Compound	Space group	Case	Functional	Biaxial elastic modulus M at small strain [GPa]
Al<sub>3</sub>Sc	Pm-3m	Cu3Au-type structure, (110) biaxial tension, in-plane strains equal, out-of-plane direction relaxed	DFT (r2SCAN)	233
NbAl3	I4/mmm	D022 structure, in biaxial tension in (100), equal strains in the plane, free along its normal	DFT (r2SCAN)	288